| compound | space group | system | theory | result |
|---|---|---|---|---|
| Y3(BO3)S3 | P-1, No. 2 | at T = 300 K | r²SCAN | frequency below which heat is carried (50%) 58 cm-1; frequency below which heat is carried (90%) 153 cm-1 |
| BaPdO2 | Cmcm, No. 63 | - | r²SCAN | computed band gap 1.91 eV |